DFT results

- Pt4CuGa in C2/m: r2SCAN+SOC formation energy from the elements -0.32 eV/atom
- YMoAs3 in P2_1/m: LAK (remark: doubtful: it includes the strain energy of another functional's geometry) formation energy from the elements -0.30 eV/atom
- Co5Cu2 in R-3m: BEEF-vdW (remark: doubtful: it includes the strain energy of another functional's geometry) formation energy from the elements 0.08 eV/atom
- Cs2LiSb in Cmcm: DFT (r2SCAN) formation energy from the elements -0.62 eV/atom
- Hf5ZrB3N2 in P1: PET-OMat-S (machine-learned potential) formation energy from the elements -1.01 eV/atom
- Co2Pd2Ni5 in C2/m: SevenNet-0 (machine-learned potential) formation energy from the elements 0.09 eV/atom
- InGaAl2S6 in R3: SCAN (remark: doubtful: it includes the strain energy of another functional's geometry) formation energy from the elements -0.96 eV/atom
- wurtz-stannite Ag2CdGeS4: DFT-PBEsol formation energy from the elements -0.35 eV/atom